{"formula": "Si vacancy near the SiO2/4H-SiC(1-100) interface", "case": "on the 4H-SiC side, 1.9 Å from interface 1, site with 4 C nearest neighbors", "xc": "HSE06", "remark": "one site in one model", "net spin moment (charge state -4) [μB]": 0.00, "shortest distance across the vacancy, C-C (charge state -4) [Å]": 3.27}
{"formula": "amorphous multicomponent oxide with In, Ga and Zn cations in a mole ratio of 5:1:3", "case": "In atom (bonded to 6 O; 3.84 Å from the defect) at an O vacancy with one H 3.8 Å away (charge -1; as H on metal; the missing O was bonded to 1 Ga and 2 Zn; the metals nearest to the vacant site are In at 1.6 Å, In at 1.8 Å, Zn at 1.9 Å, Zn at 3.5 Å and In at 3.6 Å)", "xc": "r2SCAN", "remark": "such values missed their lab check, which had only other elements; a learned potential made the glass; it may ionize in a larger cell; metals trap two of the electrons, and in HSE06 such forms are almost never as stable as charge +1", "quadrupole coupling C_Q of ¹¹⁵In [MHz]": -203, "field-gradient asymmetry η": 0.42}